A Zn atom (bonded to 4 O; 2.77 Å from the defect) at an O vacancy (charge +2; the missing O was bonded to 1 In and 2 Ga; nearest metals Ga at 2.4 Å, Zn at 2.7 Å, Ga at 2.7 Å, In at 2.8 Å and Zn at 2.8 Å) in amorphous InGaZnO4 (cooled at 3 K/ps) was studied in HSE06 on r²SCAN geometries (remark: such values missed their lab check; a learned potential made the glass), where its quadrupole coupling C_Q of ⁶⁷Zn equals 24.6 MHz.
Within LAK on r²SCAN geometries, a Zn atom (bonded to 5 O at 1.96 to 2.35 Å) in amorphous In-Ga-Zn oxide (In:Ga:Zn = 5:1:3) (defect-free, quenched sample 2) (remark: such values missed their lab check; a learned potential made the glass) is found to have a quadrupole coupling C_Q of ⁶⁷Zn of -12.4 MHz.
A Zn atom (bonded to 5 O at 2.00 to 2.17 Å) in amorphous In-Ga-Zn oxide (In:Ga:Zn = 4:2:3) (defect-free, quenched sample 3) was studied in r²SCAN with semicore states (remark: such values missed their lab check; a learned potential made the glass), where its quadrupole coupling C_Q of ⁶⁷Zn equals 14.3 MHz.
A Zn atom (bonded to 4 O; 3.84 Å from the defect) at an O vacancy holding two H (charge 0; as two H on metals; the missing O was bonded to 1 Ga and 3 Zn; nearest metals Ga at 1.9 Å, Zn at 2.0 Å, Zn at 2.0 Å, Zn at 2.3 Å and Ga at 3.4 Å) in amorphous In-Ga-Zn oxide (In:Ga:Zn = 1:3:6) was studied in LAK on r²SCAN geometries (remark: such values missed their lab check; a learned potential made the glass; the sign means little, as η is near 1), where its quadrupole coupling C_Q of ⁶⁷Zn equals 22.1 MHz.
Within HSE06 on r²SCAN geometries, a Zn atom (bonded to 4 O at 1.91 to 2.06 Å) in amorphous In-Zn oxide (In:Zn = 1:3) (defect-free, quenched sample 1) (remark: such values missed their lab check; a learned potential made the glass) is found to have a quadrupole coupling C_Q of ⁶⁷Zn of -22.6 MHz.
A Zn atom (bonded to 4 O; 2.92 Å from the defect) at interstitial H (charge +1; as a hydroxyl; nearest metals Zn at 2.3 Å, Zn at 2.3 Å, Zn at 2.7 Å, Zn at 2.7 Å and Ga at 2.8 Å) in amorphous In-Ga-Zn-O (In:Ga:Zn = 2:1:3) was studied in LAK on r²SCAN geometries (remark: such values missed their lab check; a learned potential made the glass), where its quadrupole coupling C_Q of ⁶⁷Zn equals -17.9 MHz.
A Zn atom (bonded to 5 O at 1.93 to 2.15 Å) in amorphous In-Ga-Zn-O (In:Ga:Zn = 1:1:2) (quenched sample no. 6, free of defects) was studied in LAK on r²SCAN geometries (remark: such values missed their lab check; a learned potential made the glass), where its quadrupole coupling C_Q of ⁶⁷Zn equals -10.4 MHz.
A Zn atom (neighbours O at 1.89, 1.95, 1.95 and 2.11 Å; nearest metal Zn at 2.81 Å; 2.24 Å from the defect) at an O vacancy (charge +2; the missing O was bonded to 1 Ga and 3 Zn; nearest metals Ga at 2.1 Å, Zn at 2.2 Å, Zn at 2.2 Å, Zn at 2.2 Å and Ga at 3.0 Å) in Ga-Zn-O in the amorphous phase (Ga:Zn at. ratio 1:1) was studied in HSE06 on r²SCAN geometries (remark: such values missed their lab check; a learned potential made the glass; includes a lasting rearrangement of the glass), where its quadrupole coupling C_Q of ⁶⁷Zn equals 28.4 MHz and its field-gradient asymmetry η equals 0.46.
A Zn atom (bonded to 4 O; 2.90 Å from the defect) at interstitial H (charge -1; as a hydroxyl; nearest metals Zn at 2.4 Å, In at 2.5 Å, Zn at 2.7 Å, Zn at 2.7 Å and In at 2.9 Å) in amorphous In-Ga-Zn-O (In:Ga:Zn = 2:1:2) was studied in DFT (r2SCAN) (remark: such values missed their lab check; a learned potential made the glass; metals trap two of the electrons, and in HSE06 such forms are almost never as stable as charge +1; includes a lasting rearrangement of the glass), where its quadrupole coupling C_Q of ⁶⁷Zn equals -9.6 MHz and its field-gradient asymmetry η equals 0.12.
Within HSE06 on r²SCAN geometries, a Zn atom (bonded to 4 O; 3.74 Å from the defect) at an O vacancy holding one H (charge -1; as H on metal; the missing O was bonded to 1 Ga and 2 Zn; nearest metals Zn at 1.6 Å, Ga at 1.6 Å, Zn at 2.2 Å, Zn at 2.6 Å and In at 3.3 Å) in amorphous In-Ga-Zn-O (In:Ga:Zn = 2:1:1) (remark: such values missed their lab check; a learned potential made the glass; the structure isn't a minimum in HSE06; it may ionize in a larger cell; metals trap two of the electrons, and in HSE06 such forms are almost never as stable as charge +1) is found to have a quadrupole coupling C_Q of ⁶⁷Zn of 21.5 MHz.
Within HSE06 on r²SCAN geometries, a Zn atom (neighbours O at 1.94, 1.97, 2.00 and 2.00 Å; nearest metal Ga at 3.05 Å; 2.59 Å from the defect) at interstitial H (charge +1; as a hydroxyl; nearest metals Zn at 2.4 Å, In at 2.4 Å, Zn at 2.6 Å, Ga at 2.7 Å and Zn at 2.9 Å) in amorphous In-Ga-Zn-O (In:Ga:Zn = 2:2:1) (remark: such values missed their lab check; a learned potential made the glass) is found to have a quadrupole coupling C_Q of ⁶⁷Zn of 25.4 MHz and a field-gradient asymmetry η of 0.53.
Within HSE06 on r²SCAN geometries, a Zn atom (bonded to 4 O; 3.46 Å from the defect) at an O vacancy holding two H (charge +2; as one H on metal and a hydroxyl; the missing O was bonded to 1 In and 2 Ga; nearest metals Ga at 2.0 Å, In at 2.0 Å, Ga at 2.5 Å, Zn at 3.5 Å and Ga at 3.5 Å) in amorphous In-Ga-Zn-O (In:Ga:Zn = 2:3:1) (remark: such values missed their lab check; a learned potential made the glass) is found to have a quadrupole coupling C_Q of ⁶⁷Zn of 24.4 MHz.
A Zn atom (bonded to 4 O; 2.41 Å from the defect) at interstitial H (charge -1; as a hydroxyl; nearest metals Zn at 2.4 Å, Zn at 2.4 Å, Zn at 2.6 Å, Zn at 2.6 Å and Zn at 3.3 Å) in amorphous Ga-Zn oxide (Ga:Zn = 1:5) was studied in HSE06 on r²SCAN geometries (remark: such values missed their lab check; a learned potential made the glass; it may ionize in a larger cell; metals trap two of the electrons, and in HSE06 such forms are almost never as stable as charge +1; includes a lasting rearrangement of the glass), where its quadrupole coupling C_Q of ⁶⁷Zn equals -22.6 MHz.
Within r²SCAN with semicore states, a Zn atom (bonded to 4 O at 1.87 to 2.08 Å) in Ga-Zn-O in the amorphous phase (Ga:Zn at. ratio 2:1) (quenched sample no. 2, free of defects) (remark: such values missed their lab check; a learned potential made the glass) is found to have a quadrupole coupling C_Q of ⁶⁷Zn of 25.6 MHz.
A Zn atom (bonded to 4 O at 1.91 to 2.07 Å) in amorphous In-Ga-Zn oxide (In:Ga:Zn = 3:1:1) (defect-free, quenched sample 1) was studied in LAK on r²SCAN geometries (remark: such values missed their lab check; a learned potential made the glass; the sign means little, as η is near 1), where its quadrupole coupling C_Q of ⁶⁷Zn equals 25.1 MHz.
Within DFT (r2SCAN), a Zn atom (bonded to 4 O; 2.22 Å from the defect) at an O vacancy (charge 0; the missing O was bonded to 2 In and 2 Zn; nearest metals In at 1.7 Å, Zn at 2.2 Å, In at 2.4 Å, Zn at 2.6 Å and Zn at 3.3 Å) in In-Zn-O in the amorphous phase (In:Zn at. ratio 2:1) (remark: such values missed their lab check; a learned potential made the glass) is found to have a quadrupole coupling C_Q of ⁶⁷Zn of 17.8 MHz and a field-gradient asymmetry η of 0.73.
A Zn atom (bonded to 6 O; to 4 O without the defect; 3.93 Å from the defect) at an O vacancy holding one H (charge -1; as H on metal; the missing O was bonded to 1 In and 2 Ga; nearest metals Ga at 1.5 Å, Ga at 1.7 Å, In at 2.7 Å, Zn at 3.1 Å and In at 3.5 Å) in amorphous In-Ga-Zn oxide (In:Ga:Zn = 1:3:2) was studied in DFT (r2SCAN) (remark: such values missed their lab check; a learned potential made the glass; metals trap two of the electrons, and in HSE06 such forms are almost never as stable as charge +1), where its quadrupole coupling C_Q of ⁶⁷Zn equals -20.1 MHz and its field-gradient asymmetry η equals 0.76.
A Zn atom (neighbours O at 1.93, 1.95, 1.96 and 2.05 Å; nearest metal Zn at 3.02 Å; 2.3 Å from the defect) at interstitial H (charge +1; as a hydroxyl; nearest metals Zn at 2.3 Å, In at 2.6 Å, In at 2.8 Å, In at 2.9 Å and Zn at 3.2 Å) in In-Zn-O in the amorphous phase (In:Zn at. ratio 1:2) was studied in DFT (r2SCAN) (remark: such values missed their lab check; a learned potential made the glass), where its quadrupole coupling C_Q of ⁶⁷Zn equals 16.4 MHz and its field-gradient asymmetry η equals 0.48.
Within LAK on r²SCAN geometries, a Zn atom (bonded to 4 O; 3.11 Å from the defect) at interstitial H (charge -1; as H on metal; nearest metals Zn at 1.6 Å, In at 2.1 Å, In at 2.3 Å, Zn at 2.6 Å and Zn at 3.1 Å) in In-Zn-O in the amorphous phase (In:Zn at. ratio 1:1) (remark: such values missed their lab check; a learned potential made the glass; usually not the lowest form at this charge; includes a lasting rearrangement of the glass) is found to have a quadrupole coupling C_Q of ⁶⁷Zn of -25.0 MHz.
A Zn atom (bonded to 4 O; to 5 O without the defect; 2.70 Å from the defect) at an O vacancy (charge +2; the missing O was bonded to 1 In and 3 Zn; nearest metals In at 1.6 Å, Zn at 2.5 Å, Zn at 2.5 Å, Zn at 2.7 Å and Ga at 3.0 Å) in amorphous In-Ga-Zn-O (In:Ga:Zn = 1:1:4) was studied in DFT (r2SCAN) (remark: such values missed their lab check; a learned potential made the glass), where its quadrupole coupling C_Q of ⁶⁷Zn equals 23.8 MHz and its field-gradient asymmetry η equals 0.81.